Computed values

## hydroxylated monoclinic HfO2(-111), with 2.3 terminal OH and 2.3 bridging OH per nm², surface Hf atom (bonded to 6 O and H; 1.6 Å below the adsorbate-free surface's top heavy atom) beside the adsorbed product of the step O-Hf(NEtMe)3* → O-HfH(NEtMe)2* + MeN=CHMe (earlier: Hf(NEtMe)4 binds at O-H and loses NEtMe as HNEtMe), coverage 0.76 per nm²
PBEsol ΔSCF on r2SCAN+rVV10 geometries results
remark: its lab check passed, but had no case like this; the product may have lower forms; less sure for a transition metal in a compound
Hf 4f7/2 binding energy shift relative to the substrate peak: -0.05 eV